Simulation summary

| Crystal | Symmetry | Functional | Result |
|---|---|---|---|
| Li2ScPuO6 | #146 | DFT (r2SCAN) | in-plane (ab) hole effective mass 2.9 m₀; mh* (∥ c) 2.5 m₀ |
| Ba2Ca2P2S | #139 | r²SCAN+rVV10 | barium electric field gradient (Vzz) -14.2 ×10²¹ V/m²; Ba quadrupolar asymmetry parameter ηQ 0.00; magnitude of CQ(Ba) 81.2 MHz; highest Ba NQR frequency 40.6 MHz; calcium electric field gradient (Vzz) -6.25 ×10²¹ V/m²; Ca quadrupolar asymmetry parameter ηQ 0.23 |
| Sc4Ir3Zn | #166 | DFT (r2SCAN) | average Bader charge of Sc 1.60 e; average Bader charge of Ir -1.95 e; average Bader charge of Zn -0.53 e |
| MgPdSn | #62 | DFT (r2SCAN) | interband ε2 at 0.5 eV 54; interband ε2 at 0.75 eV 55; interband ε2 at 1 eV 42; interband ε2 at 1.25 eV 34; interband ε2 at 1.5 eV 25; interband ε2 at 2 eV 13 |
| Sc6O | #62 | DFT (r2SCAN) | average Bader volume per Sc atom 22.0 Å^3; average Bader volume per O atom 12.7 Å^3 |
| Sc8IrGa3 | P63mc | DFT (r2SCAN) | real part of the dielectric function at 633 nm 1.7; imaginary part of the dielectric constant at a wavelength of 633 nm 20 |
| TiCu9In2 | #166 | DFT (r2SCAN) | product of resistivity and electron mean free path along the least favourable axis 18.9 ×10⁻¹⁶ Ω m² |
| Ag3AmF8 | C2/m | DFT (r2SCAN) | Ag 4d orbital occupancy per atom 9.7; occupied Ag 4d band centre relative to the VBM -1.53 eV; Am 6d orbital occupancy per atom 1.0; occupied Am 6d band centre relative to the VBM -5.04 eV; Am 5f orbital occupancy per atom 5.8; occupied Am 5f band centre relative to the VBM -1.74 eV |